First-principles data

V2Se3S in P-6m2, no. 187 by r2SCAN+rVV10 -> average volume of vanadium atoms by Bader partitioning 9.6 Å³, average volume of selenium atoms by Bader partitioning 25.4 Å³, average volume of sulfur atoms by Bader partitioning 23.6 Å³
CaNi2O4 in P2/c by r2SCAN+U -> effective hole mass parallel to a 2.5 mₑ, hole effective mass perpendicular to the ab plane 9.7 mₑ, m*h,b 14 mₑ
Sc5Co4Ga in P4/mmm, no. 123 by DFT-r2SCAN -> elastic stiffness C11 184 GPa, elastic stiffness C12 50.1 GPa, elastic stiffness C13 56.3 GPa, elastic stiffness C33 164 GPa, elastic stiffness C44 63.8 GPa, elastic stiffness C66 66.6 GPa
BaNiAl in P213, no. 198 by DFT-r2SCAN -> ε2^inter(3 eV) 9.6, ε2^inter(5 eV) 4.5